DFT results

Q: What does DFT (LDA) give for L12 Pt₃Sn?
A: The density of states within about 0.2 eV of the Fermi level is 0.287 states/eV per atom and the mean Fermi velocity is 3.193 10⁵ m/s.

Task: estimate the PET-MAD-S 1.6 (machine-learned potential) result for BaSrTi2O6 [Pmm2].
Answer: volume 12.5 Å³ per atom

Task: estimate the DFT-PBE result for Zn₃SSeTe [P3m1, No. 156] ((112̄0) biaxial strain, ε = +1.5%).
Answer: energy relative to the unstrained cell 3.038 meV/atom and mean in-plane stress, positive in tension 1.533 GPa

Task: estimate the DFT-PBEsol result for SnSiO4 [Cmmm] (+2% biaxial strain in the (001) plane).
Answer: longest distance from Si to its first shell of neighbours 1.860 Å and strain normal to the (001) plane -1.243 %

Task: estimate the DFT-PBEsol result for Co3Au3Sn2 [Pmm2].
Answer: volume 15.7 Å³ per atom

Q: What does DFT-PBE give for TaMoO₄ [P2₁/c, No. 14]?
A: The net moment is 0.48 μB per atom.

Task: estimate the PET-OMat-S (machine-learned potential) result for Co₄InZn [P6̄m2, No. 187].
Answer: lowest optical phonon at the zone centre (negative if imaginary) -109.7 cm⁻¹

Q: What does DFT-PBEsol give for In2Fe2CSe [P4mm] (remark: doubtful)?
A: The lattice constant c is 8.148 Å and the longest distance from In to its first shell of neighbours is 3.714 Å.

Q: What does DFT-PBEsol give for MnPdTe₂ [P3̄m1, No. 164] (under uniaxial strain of -1.5% in the [0001] direction, other dimensions fixed)?
A: The net moment is 0.87 μB per atom.

Q: What does DFT-PBEsol give for CdHgSTe [R3m] (remark: doubtful)?
A: The elastic constant C44 is 11.74 GPa, the Poisson's ratio (Hill average) is 0.380, the longitudinal speed of sound in a polycrystal is 3.106 km/s, the transverse speed of sound in a polycrystal is 1.365 km/s and the elastic Debye temperature is 148.4 K.

Q: What does PET-OMAD-S (machine-learned potential) give for InGaO3 [R32] (+3% biaxial strain in the (10-10) plane, other dimensions held)?
A: The energy relative to the unstrained cell is 23.30 meV/atom and the mean in-plane stress, positive in tension is 10.35 GPa.

Q: What does DFT-PBE give for a sheet of WMoO₆ (biaxial in-plane strain ε = +1.5%) (remark: doubtful)?
A: The ionization potential is 8.83 eV.

Q: What does DFT-PBEsol give for NiAg [R-3m] (at 1.5 GPa)?
A: The mean Fermi velocity is 3.273 10⁵ m/s and the largest spin moment on one atom is 0.319 μB.

Q: What does rev-vdW-DF2+U give for TiCr₃Se₆ [R3, No. 146] (remark: doubtful)?
A: The net moment is 0.24 μB per atom.

Task: estimate the DFT-r2SCAN result for AuReO₄ [I4₁/a, No. 88] (remark: doubtful: it relaxed to a cell whose proportions differ from the given one's by over 8%; without LO-TO splitting).
Answer: top optical phonon 932 cm⁻¹

Task: estimate the rev-vdW-DF2 result for tungsten pentoxide [Cmmm, No. 65] ((001) biaxial strain, ε = -0.5%).
Answer: longest distance from O to its first shell of neighbours 2.184 Å and strain normal to the (001) plane 0.037 %

Q: What does DFT-PBE give for Bi₃AlO₆ [R3, No. 146] ((0001) biaxial strain, ε = +3%)?
A: The lattice constant a is 6.000 Å, the lattice constant c is 14.47 Å, the density is 8.280 g/cm³, the mean distance to the nearest neighbour is 2.093 Å, the shortest distance from O to its first shell of neighbours is 1.974 Å and the longest distance from O to its first shell of neighbours is 2.033 Å.

Task: estimate the EAM (force field) result for TiW [Cmmm, No. 65] (remark: without LO-TO splitting).
Answer: top optical phonon 285 cm⁻¹

Task: estimate the GFN1-xTB (tight binding) result for SiGe [Pmma, No. 51] ((010) biaxial strain, ε = -2%).
Answer: computed band gap 0.00 eV
In experiments on Si0.5Ge0.5 (alloy, amorphous), the optical gap is 1.43 eV (film, hydrogenated a-Si,Ge:H, about 50 at.% Ge, magnetron sputtered, Tauc plot).

Task: estimate the DFT-PBE result for cubic perovskite cesium tin bromide (under uniaxial strain of +2% in the [110] direction, other dimensions fixed).
Answer: lowest optical phonon at the zone centre (negative if imaginary) -55.80 cm⁻¹

Task: estimate the PET-OMat-S (machine-learned potential) result for MoCrS₆ [Fm3̄m, No. 225].
Answer: lowest optical phonon at the zone centre (negative if imaginary) -182.2 cm⁻¹

Task: estimate the vdW-DF-C09 result for face-centered cubic iridium.
Answer: density of states within about 0.2 eV of the Fermi level 0.926 states/eV per atom, mean Fermi velocity 7.861 10⁵ m/s, shear modulus (Hill average) 227.4 GPa, Young's modulus (Hill average) 565.0 GPa, elastic constant C11 599.7 GPa and elastic constant C12 247.8 GPa
As measured, it has a shear modulus of 210 GPa (fcc), a Young's modulus of 538 GPa (fcc, 298 K), a C11 of 580 GPa (single crystal, 300 K) and a C12 of 242 GPa (fcc, 298 K).

Q: What does SevenNet-l3i5+D3(BJ) (machine-learned potential) give for ScLuAl₂O₆ [I4̄2m, No. 121]?
A: The energy of formation is -3.29 eV per atom.

Q: What does LDA+SOC give for 1T-titanium diselenide?
A: The density of states within about 0.2 eV of the Fermi level is 0.330 states/eV per atom and the mean Fermi velocity is 4.140 10⁵ m/s.